Simulation summary

r²SCAN+rVV10 gives monoclinic Cs3InSb2 [C2/m] (spin-restricted) a volume of 43.8 Å³/atom.

r²SCAN+U gives monoclinic O6Pt2V [P2/m] a bulk modulus of 188 GPa.

r2SCAN meta-GGA gives trigonal NbTiZr [P3m1] a net magnetic moment of 0.00 μB/atom.

r2SCAN meta-GGA gives orthorhombic CuKS2 [Cmcm] a volume of 29.2 Å³/atom.

r²SCAN+U predicts that monoclinic O8Si2V3 [Pc] has a formation energy of -2.73 eV/atom.

r²SCAN+rVV10 predicts that trigonal Ge2O6Sb [P-31m] has a calculated band gap of 0.00 eV.

DFT-LDA predicts that monoclinic BaCaN4 [C2/m] has a net magnetic moment of 0.00 μB/atom.

r²SCAN+D4 gives tetragonal NbTeZr [P4/nmm] an exfoliation energy of 21.4 meV/Å².

HSE06 hybrid DFT gives HgCd2ZnSb4 [I212121] a net magnetic moment of 0.00 μB/atom.

r²SCAN+U gives orthorhombic FeInO3 [Pnma] a bulk modulus of 195 GPa.

DD-r²SCANH predicts that orthorhombic Al2Be2O5 [C2221] has a calculated band gap of 10.16 eV.

r²SCAN+rVV10 predicts that orthorhombic InScTe3 [Cmc21] has a formation energy of -0.91 eV/atom.

DFT (PBEsol) gives HoVB4 [P6/mmm] a density of 7.65 g/cm³ and a states at Fermi level of 0.20 per eV per atom.

r2SCAN meta-GGA predicts that BaAgCuSiTe4 [P31] has a calculated least direct gap of 1.43 eV.

r2SCAN meta-GGA predicts that monoclinic Ag2O3Pt(010) [Cm] (remark: may be polar) has a surface energy of 0.85 J/m2.

r²SCAN0 predicts that monoclinic Hf3K2O8 [P21/m] has a static dielectric constant of 10.1.